Simulation summary

We ran LC-ωPBE-D3(BJ)/SMD//B3LYP-D4 on the aqueous-phase scission of the Si-C linkage by HF with H3O⁺ in the Si(OSiH3)2(OH)-CH3 cluster representing a low-κ organosilicate dielectric (microsolvated by 3 additional H2O, c(preassociated etchant) = 1 mol/L, associative path) (remark: this method missed its lab check) and found that its Gibbs energy of the reactant complex relative to the separated reactants (25 °C) is 24.2 kJ/mol, its Gibbs energy of the first transition state relative to the separated reactants (Si-F forms and 3 H transfers, 25 °C) is 75.3 kJ/mol, its Gibbs energy of the intermediate relative to the separated reactants (adduct, 25 °C) is 45.2 kJ/mol, its Gibbs energy of the second transition state relative to the separated reactants (Si-C breaks and 2 H transfers, 25 °C) is 166.2 kJ/mol and its Gibbs energy of the product complex relative to the separated reactants (25 °C) is -77.8 kJ/mol. When SiH4* + Cl* → SiH3* + HCl* on Si-terminated Mo5Si3(110) is calculated with RPBE//rev-vdW-DF2 (remark: not checked against measurements), the reaction energy (each species adsorbed separately) is 0.88 eV. We ran HSE06 on Al on La's site in hexagonal La2O3 (space group P-3m1) and found that its distance from the Al atom to its nearest neighbour, O (charge +3) is 1.77 Å, its displacement of the Al atom from the lattice site (charge +3) is 0.60 Å, its distance from the Al atom to its nearest neighbour, O (charge +2) is 1.76 Å, its displacement of the Al atom from the lattice site (charge +2) is 0.62 Å, its distance from the Al atom to its nearest neighbour, O (charge 0) is 1.79 Å and its displacement of the Al atom from the lattice site (charge 0) is 0.85 Å. We ran harmonic transition-state theory on optB88-vdW//rev-vdW-DF2 on the reaction Al(hfac)I2* → AlI2* + hfac* on Al/Cu-terminated θ-CuAl2(101) (hfac: hexafluoroacetylacetonate) (remark: the same calculation in rev-vdW-DF2 missed its lab check on barriers; DFT didn't follow the whole path) and found that its log10 of the forward rate constant in s⁻¹ (200 °C) is 6.6, its log10 of the forward rate constant in s⁻¹ (300 °C) is 7.8, its log10 of the forward rate constant in s⁻¹ (400 °C) is 8.6 and its log10 of the reaction probability per collision from the gas (300 °C) is 0.0. When the reaction Co(CO)3(NO)* → Co(CO)2(NO)* + CO* on Al/Co-terminated CoAl(110) precovered with 2.2 CH3CH(CH2)CH3 per nm² (0.91 nm² cell) is calculated with harmonic transition-state theory on RPBE//rev-vdW-DF2 (remark: any barrier to entering the layer is left out; the saddle is mainly another motion than the bond's breaking; may be too fast, as any rise to the separated fragments isn't counted), the log10 of the reaction probability per collision from the gas (300 °C, if the layer doesn't block it) is -0.4. We ran G0W0@ωB97X-D3(BJ)//ωB97X-D3(BJ) on gaseous AlMe(hfac) (name: (hexafluoroacetylacetonato)(methyl)aluminium) (remark: not checked against measurements) and found that its binding energy of occupied level 1 (counted from the highest, with levels of like energy grouped) is 7.6 eV, its binding energy of occupied level 2 (counted from the highest, with levels of like energy grouped) is 10.4 eV, its binding energy of occupied level 3 (counted from the highest, with levels of like energy grouped) is 11.0 eV, its binding energy of occupied level 4 (counted from the highest, with levels of like energy grouped) is 12.1 eV, its binding energy of occupied level 5 (counted from the highest, with levels of like energy grouped) is 12.6 eV and its binding energy of occupied level 6 (counted from the highest, with levels of like energy grouped) is 13.4 eV. We ran PBEsol on a 4-atom Ag cluster on Rh(111) (lowest flat-lying form) and found that its shortest Ag-Ag distance within the cluster is 2.80 Å, its shortest distance to a surface Rh atom is 2.69 Å, its net Bader charge on the cluster is 0.23 e, its net Hirshfeld spin moment on the cluster is 0.0 μB and its adhesion energy against the free cluster frozen in this shape (positive if bound) is 6.89 eV. When the aqueous cleavage of the Si-C bond of SiF3-CH2SiH3 (a cluster model of SiC or SiCO) by water (helped by ethylenediamine) (3 additional explicit water molecules, 1 M etchant, associative mechanism) is calculated with B3LYP-D4/C-PCM (remark: this method missed its lab check), the Gibbs energy rise at 25 °C (between the two points that set ωB97M-V's barrier) is 149.0 kJ/mol. We ran one-shot HSE06 on r2SCAN+rVV10 orbitals and geometries on a Pca2_1 Hf0.5Zr0.5O2 (111) slab in vacuum (4 cation layers) (spontaneous polarization along c, Hf/Zr/Hf/Zr plane sequence, 4 H2O/45 Å² adsorbed on each face, 1 H⁺/45 Å² shifted from the + face to the − face) (remark: not checked against measurements; some molecules are loosely bound and turn easily; sensitive to the arrangement of H) and found that its change in ionisation energy from the bare film (from the bulk band edge, mean of both faces) is -1.50 eV. We ran PBEsol on r2SCAN geometries on dissolved Sb in RhSi (space group Pnma) (rich limits set by the pure elements or spontaneous vacancies, ignoring other compounds) (remark: the same calculation in r2SCAN missed its lab check) and found that its equilibrium activation energy of diffusion by Si vacancies, from its most stable site (Rh-rich) is 2.61 eV and its equilibrium activation energy of diffusion by Si vacancies, from its most stable site (Si-rich) is 4.38 eV. We ran r2SCAN ΔSCF on r2SCAN+rVV10 geometries on a surface P atom (bonded to 3 In, and to F of the adsorbate; 0.5 Å below the adsorbate-free surface's top heavy atom) beside reacted SF6 (split into F3S (with no bond to the surface), 2 × F (on In) and F (on P)) on clean InP(110) slab (coverage 0.68 × 10¹⁴ cm⁻²) (remark: its lab check passed, but had no case like this; other products may be lower) and found that its core-level P 2p3/2 binding energy (from the vacuum level of the adsorbate-free surface, calibrated to one measured line) is 135.19 eV, its core-level P 2p3/2 binding-energy shift (relative to the substrate's own line) is 1.87 eV, its initial-state part of the P 2p3/2 shift (relative to the substrate's own line) is 1.38 eV and its final-state (screening) part of the P 2p3/2 shift (relative to the substrate's own line) is 0.49 eV. We ran HSE06-D3(BJ)//r2SCAN+rVV10 with a ωB97M-V cluster correction on the reaction O-H* + SiMe2Cl2 → O-SiMe2Cl* + HCl (first ligand exchange) on non-crystalline SiO2 bearing 4.1 surface OH groups per nm² (simulation cell of area 1.45 nm²) (remark: not checked against measurements; one patch of a glass that a learned potential made) and found that its adsorption energy before reaction (negative if bound) is -0.91 eV, its reaction energy (from the separated reactants to the separated products) is -0.44 eV, its reaction energy (from the separated reactants to the adsorbed products, before desorption) is -0.70 eV and its desorption energy of the gaseous product is 0.26 eV. We ran HISS on near-interface V_O, SiO2 on the polar faces of GaN (1.1 Å into the amorphous SiO2 from interface 2, the N face, (000-1), of GaN against SiO2, total charge 0, reaction: Si-Si + a free H atom → Si• + H-Si, or a bridge of H) (remark: one path at one site in one model; not checked against measurements) and found that its forward barrier is 0.95 eV, its reverse barrier is 2.05 eV and its reaction energy (final less initial state) is -1.10 eV. We ran HSE06 on r2SCAN geometries on an O atom (bonded to 2 In and 1 Ga; to 2 In, 1 Ga and 1 Zn without the defect; 3.07 Å from the defect) at interstitial H (charge -1; as H on metal; nearest metals Zn at 1.7 Å, Zn at 1.7 Å, In at 3.2 Å, In at 3.2 Å and Zn at 3.5 Å) in amorphous oxide with a metal composition of In:Ga:Zn = 2:1:2 (remark: such values missed their lab check; a learned potential made the glass; usually not the lowest form at this charge) and found that its quadrupole coupling C_Q of ¹⁷O is 2.40 MHz. When Al on Si's site next to Al on Si's site in Si2N2O (space group Cmc21) (charge 0, spin 1, about C1 symmetry, nucleus: Si with 1 O at 1.61 Å and 3 N at 1.67 to 1.77 Å, 3.38 Å from the atom with the most spin) is calculated with DD-PBE0 on HSE06 geometries, the net spin on the atom (in its Voronoi cell) is -0.008 electrons. We ran PBEsol on S diffusion along the coincidence interface of Cu(111) with Ta-terminated trigonal Ta2N(0001) (13:9 coincidence cell, rotation angle 13.9°, Ta2N strained by -1.2% and -1.2%) (remark: the same calculation in r2SCAN missed its lab check; an idealized interface) and found that its migration barrier of the pair of substitutional S and a vacancy on Cu sites (along [-101]) is 1.62 eV and its migration barrier of the pair of substitutional S and a vacancy on Cu sites (along [1-21]) is 1.62 eV. We ran optB88-vdW//rev-vdW-DF2 on the reaction Co(acac)2* → Co(CH3C(O)CHC(CH2)O)(acac)* + H* on Si-terminated CoSi2(111) precovered with 5.4 Cl per nm² (1.49 nm² cell, acac: acetylacetonate) (remark: the same calculation in rev-vdW-DF2 missed its lab check on clean surfaces' barriers) and found that its activation barrier from the adsorbed reactant is 0.90 eV and its energy of the transition state relative to the gas-phase reactant is -1.97 eV. When interstitial Ca in amorphous Zr2Al2O7 (defect charge +2, E_F at mid-gap, mean over cells (lowest-energy site in each)) is calculated with r2SCAN+rVV10 on r2SCAN geometries (remark: not checked against measurements; a learned potential made the glass), the solution energy (against bulk Ca) is -4.15 eV and the solution energy (against a free Ca atom) is -6.39 eV. We ran optB86b-vdW on r2SCAN geometries on the Cd interstitial (Cd_i) in trigonal divanadium nitride (space group P-31m, No. 162) (remark: not checked against measurements) and found that its solution energy (against bulk Cd) is 7.32 eV. When an O atom (bonded to 3 Zn; 2.51 Å from the defect) at an O vacancy with one H 2.2 Å away (charge -1; as H on metal; the missing O was bonded to 1 Ga and 3 Zn; the metals nearest to the vacant site are Ga at 1.5 Å, Zn at 1.7 Å, Zn at 1.8 Å, Zn at 2.0 Å and Ga at 3.3 Å) in a-Ga-Zn-O (cation ratio Ga:Zn = 1:1) is calculated with r2SCAN (remark: such values missed their lab check; a learned potential made the glass; metals trap two of the electrons), the quadrupole coupling C_Q of ¹⁷O is 4.12 MHz and the field-gradient asymmetry η is 0.57. We ran ωB97M-V/C-PCM//B3LYP-D4 on the wet-etch step hydrolysing the Si-H bond of SiH2(GeH3)-H (SiGe cluster model) with water and assisting NH3 (3 additional explicit water molecules, 1 M etchant, associative mechanism) (remark: this method missed its lab check) and found that its Gibbs energy barrier at 25 °C (largest rise from the reactants or any minimum reached first) is 101.1 kJ/mol and its log10 of the Eyring rate per bond in s⁻¹ (25 °C, 1 mol/L of etchant) is -4.9. We ran ωB97M-V//ωB97X-D3(BJ) on gaseous TiCl4(PH3) (name: tetrachloro(phosphine)titanium) and found that its change in the anion's energy on relaxing from the neutral's geometry (the anion is in loosely held pieces) is -0.52 eV. When isolated Ni(ads) on biaxially strained W(110) (ε = −1.5%, compressive) is calculated with transition-state theory on RPBE with r2SCAN+rVV10's prefactor (remark: not checked against measurements), the rate per path of hopping in the easiest direction (25 °C) is 30000 s⁻¹, the rate per path of hopping in the easiest direction (100 °C) is 1e+06 s⁻¹, the rate per path of hopping in the easiest direction (250 °C) is 5.5e+07 s⁻¹ and the rate per path of hopping in the easiest direction (400 °C) is 5.1e+08 s⁻¹. We ran r2SCAN on the 13 O atoms (those within 4 Å of the defect) at an O vacancy (charge 0; the missing O was bonded to 3 Ga; nearest metals Ga at 1.7 Å, Ga at 1.7 Å, Ga at 2.1 Å, Ga at 3.1 Å and Ga at 3.2 Å) in amorphous Ga2O3 (remark: not checked against measurements; a learned potential made the glass) and found that its mean initial-state O 1s binding-energy shift (relative to the same atoms without the defect) is -0.03 eV.